First-principles data

Within rev-vdW-DF2//r²SCAN+rVV10, the reaction AlMe2(OiPr) → AlC4H10O* + CH3* (AlMe2(OiPr) = isopropoxodimethylaluminium) at a full inhibitor layer of bis(dimethylamino)dimethylsilane (bound by SiMe2(NMe2)2 → SiC4H12N* + C2H6N*; 1.3 per nm²) on bare tungsten(110) (slab cell with a surface area of 1.48 nm²) (remark: not checked against measurements; from a constrained structure, not a true saddle; the top may be a constrained point on the way into the layer) is found to have a saddle-point energy relative to the isolated reactants of 0.31 eV and a shift of the transition-state energy by the inhibitor, inhibited less uninhibited surface, each at its best site of 2.86 eV.
Within r²SCAN-D4//ωB97X-D3(BJ), the gas-phase dissociative electron attachment e⁻ + Sn(NMe2) → Sn⁻ + NMe2 (remark: not checked against measurements) is found to have a thermochemical threshold at 0 K of 1.08 eV.
Within CCSD(T)//ωB97X-D3(BJ), dissociative electron attachment to gas-phase AgCl(CO) giving Ag(CO)⁻ (a weakly bound complex of fragments) + Cl (remark: not checked against measurements) is found to have a thermochemical threshold at 0 K of 2.90 eV.
Within ωB97X-D3(BJ), gaseous FeF(CO)3⁺ (quintet, cation of: tricarbonylfluoroiron) is found to have a lowest Hirshfeld spin population among the carbonyl ligands of 0.05 and a highest integrated spin density on one carbonyl ligand (Hirshfeld partitioning) of 0.06.
wurtzite AlN with Be on 4.17% of the cation sites and O on 4.17% of the anion sites (stress-free, one quasi-random Al46Be2N46O2 cell, uniform polarization reversal through the layered hexagonal structure) was studied in DFT-LDA (remark: not checked against measurements), where its polarization switching barrier equals 193.5 meV per formula unit, its energy of the polarization-reversed state with respect to the starting state, for a fixed dopant arrangement equals 0.8 meV per formula unit and its P<sub>s</sub> along c (ΔP/2) equals 135.3 μC/cm².
the gas-phase reaction ZrCl3(NHMe) → ZrCl3 + NHMe was studied in a collision-limit estimate on ωB97M-V//PBE0-D3(BJ) (remark: not checked against measurements), where its log10 of the upper limit to the high-pressure-limit rate constant (s⁻¹) at 200 °C equals -24.4, its log10 of the upper limit to the high-pressure-limit rate constant (s⁻¹) at 300 °C equals -16.9 and its log10 of the upper limit to the high-pressure-limit rate constant (s⁻¹) at 400 °C equals -11.7.
isolated Ni_ad on pseudomorphic Ni_2ML/Cu(100) was studied in RPBE (remark: the same calculation in r2SCAN+rVV10 missed its lab check on metal adatoms; the added element's arrangement is assumed), where its adsorption energy relative to the free atom (negative = bound) equals -3.540 eV.
Ge-Si bond breaking by F⁻(aq) in SiGe modeled as a Ge(SiH<sub>3</sub>)(OH)<sub>2</sub>-SiH<sub>3</sub> cluster (2 added explicit waters, c(etchant) = 1 mol/L, direct no-adduct path instead of the lowest path located) was studied in PBE0-D3(BJ)/SMD//B3LYP-D4 (remark: this method missed its lab check; rough, as a constrained structure stands in for a saddle; ωB97M-V's barriers for Ge and SiGe are far above those from measured etch rates), where its effective activation Gibbs energy at 25 °C (maximum rise above the lowest preceding minimum, reactants included) equals 107.8 kJ/mol.
Within HSE06 ΔSCF, an O atom (bonded to 1 Si at 1.63 Å and 2 Hf at 2.26 to 2.30 Å; 1.8 Å into the amorphous SiO2 from the SiO2/HfO2 interface nearest the channel's upper face) in a stack of HfO<sub>2</sub>/nitrided-SiO<sub>2</sub> gate stack on Si(001) (remark: atoms' shifts narrowly missed their lab check; one small model of the interface) is found to have an O 1s CLS (ref. mean BE inside a-SiO<sub>2</sub> on the upper channel surface) of -0.96 eV.
the H-transfer step from adsorbed CH<sub>3</sub>NH to the Ru(10-11) surface, CH<sub>3</sub>NH* → CH<sub>3</sub>N* + H* was studied in rev-vdW-DF2 (remark: not checked against measurements), where its ΔE<sub>r</sub> (each adsorbed species calculated separately) equals -0.81 eV.
Within r²SCAN, Al on Mo's site paired with one Mo vacancy in Al8Mo3 in C2/m (cell with β = 101°) (remark: not checked against measurements; a lower path may exist; uses lower magnetic states in which it wasn't relaxed; the path runs obliquely to this direction; an unusually large prefactor, for which the harmonic approximation is untested) is found to have an effective attempt frequency from the Vineyard formula, c direction of 13000 THz.
Within ωB97X-D3(BJ), gaseous Ta(NMe2)2⁻ (triplet, anion of: bis(dimethylamido)tantalum) is found to have an energy of zero-point vibrations of 4.388 eV.
Within r²SCAN, the 20 O atoms (those within 4 Å of the defect) at an O vacancy holding two H (charge 0; as two H on metals; the missing O was bonded to 4 In; nearest metals In at 2.0 Å, In at 2.2 Å, In at 2.3 Å, In at 2.6 Å and In at 3.7 Å) in amorphous-phase In<sub>2</sub>O<sub>3</sub> (remark: not checked against measurements; a learned potential made the glass) is found to have a mean O 1s ΔBE (initial state, same atoms, defective minus defect-free) of 0.05 eV.
Within PBEsol ΔSCF on r²SCAN+rVV10 geometries, a Cl atom (bonded to Si of the surface) of reacted PCl3 (split into Cl2P (on Si) and Cl (on Si)) on Si(100)-(2×1):H with H–Si–Si–H dimers (adsorption density 0.85 nm⁻²) (remark: its lab check passed, but had no case like this; other products may be lower) is found to have a binding energy E<sub>b</sub> of the chlorine 2p3/2 level with respect to the vacuum level of the surface without adsorbates (calibrated to one measured line) of 203.90 eV.
Within r²SCAN, an O atom (bonded to 2 In and 1 Ga; 2.67 Å from the defect) at an O vacancy holding two H (charge +2; as one H on metal and a hydroxyl; the missing O was bonded to 3 In and 1 Ga; nearest metals Ga at 1.8 Å, In at 2.3 Å, In at 2.3 Å, In at 2.3 Å and In at 3.5 Å) in amorphous 5:1:3 indium-gallium-zinc oxide (remark: such values missed their lab check; a learned potential made the glass) is found to have a C_Q (e²qQ/h) of ¹⁷O of 4.95 MHz and an electric field gradient asymmetry parameter of 0.51.
Within harmonic transition-state theory on r²SCAN+rVV10//rev-vdW-DF2, the reaction SiCl3N(C(CH3)(NCH3))(CH3)* → SiCl2N(C(CH3)(NCH3))(CH3)* + Cl* on Si-terminated NiSi2(111) (remark: the same calculation in rev-vdW-DF2 missed its lab check on barriers; the saddle is mainly another motion than the bond's breaking) is found to have a lg(k<sub>rev</sub>/s⁻¹) at 300 °C, site-normalised, unit coverages of -1.9 and a log10 of the probability of reaction per surface impingement from the gas at 300 °C of -4.0.
Within r²SCAN ΔSCF, fluorine on the oxygen site adjacent to hydrogen in an interstitial position in alpha-quartz SiO<sub>2</sub> (charge 0, atom: O with 2 Si at 1.59 to 1.60 Å, 2.4 Å from the defect) (remark: such values missed their lab check) is found to have a binding-energy shift of the O 1s photoemission peak from its position in the defect-free material of -0.23 eV, an O 1s BE shift due to initial-state effects, relative to the perfect lattice of -0.24 eV and a screening contribution to the O 1s binding-energy shift with respect to the pristine crystal of 0.01 eV.
Within a collision-limit estimate on ωB97M-V//PBE0-D3(BJ) with Lindemann falloff, the gas-phase reaction Al(N(CH3)2)(C2H5)2 → Al(C2H5)2 + N(CH3)2 (remark: not checked against measurements) is found to have a log10 of the upper limit to the rate constant in s⁻¹ at 300 °C in 100 Pa of N<sub>2</sub> of -16.8.
the NiAl(110) slab with one Mg atom substituted at the Ni site 4.2 Å below its Al/Ni-terminated surface was studied in rev-vdW-DF2 (remark: this method missed its lab check on pure metals), where its substitution energy ΔE<sub>sub</sub> (Mg source: solid Mg, Ni sink: bulk ferromagnetic Ni) equals 2.10 eV.
the 8-formula-unit SrTiO<sub>3</sub> perovskite supercell with 2 La substituted for Sr and 2 Al for Ti (one quasi-random cell, stress-free, space group Amm2) was studied in DFT-LDA (remark: not checked against measurements), where its theoretical band gap equals 1.91 eV.
Within ωB97M-V//ωB97X-D3(BJ), loss of neutral C<sub>2</sub>H<sub>4</sub> on electron ionization of gas-phase Au(C<sub>2</sub>H<sub>4</sub>) to leave Au⁺ and 2 free electrons (remark: not checked against measurements) is found to have a thermochemical threshold at 0 K of 9.36 eV.
Within PBEsol on HSE06 geometries, La on Hf's site in monoclinic HfO2 in P21/c (charge +1, spin 1, about C1 symmetry, nucleus: O with 2 Hf at 2.04 to 2.22 Å, 1 O at 2.29 Å and 1 La at 2.34 Å, with the most spin, mean of 2 alike) (remark: a lower, rearranged state exists) is found to have a ¹⁷O hyperfine coupling (A<sub>xx</sub> + A<sub>yy</sub> + A<sub>zz</sub>)/3 of -17.9 MHz, an electron–nuclear dipolar coupling constant T for ¹⁷O (A∥ = A<sub>iso</sub> + 2T) of -31.9 MHz, a ¹⁷O quadrupolar coupling constant C<sub>Q</sub> of -6.30 MHz and a net unpaired spin inside the atomic Voronoi polyhedron of 0.407 electrons.
Within ωB97M-V//ωB97X-D3(BJ), the gas-phase ion-pair formation e⁻ + phenol → OPh⁺ + H⁻ + e⁻ (remark: not checked against measurements) is found to have a thermochemical threshold at 0 K of 11.47 eV.
Within DD-RSH-CAM, boron on the indium site in ordered In<sub>0.125</sub>Al<sub>0.875</sub>N in Cm (ordered alloy) is found to have a nearest-neighbour B–N distance, charge state +2 of 1.50 Å, a magnitude of the B displacement from its lattice site for defect charge +2 of 0.39 Å, a nearest-neighbour B–N distance, charge state 0 of 1.66 Å and a magnitude of the B displacement from its lattice site for defect charge 0 of 0.03 Å.